{"formula": "H/GaAs(110) with 11.8 H atoms nm⁻² adsorbed on the originally clean surface", "case": "1.35 nm² cell", "xc": "r2SCAN+rVV10", "remark": "a rebuilt layer, which a real surface needn't reach; from a provisional projection", "mean ICOHP of the intact back bonds to As before the modification (surface Ga bonded to 1 H of the added atoms) [eV]": -5.45, "mean ICOHP of the intact back bonds to As after the modification (surface Ga bonded to 1 H of the added atoms) [eV]": -4.81}